Crystal & Case & Functional & Remark & Vertical emission energy if radiative (electron capture at charge +1) [eV] \\
\hline
baddeleyite-type hafnium(IV) oxide & Li at the Hf position, spin-polarized, total moment 2 μB at charge state +1 and 1 μB at charge state 0 & DD-r2SCAN & the same atoms are lower as another defect; such values missed their lab check & 3.91 \\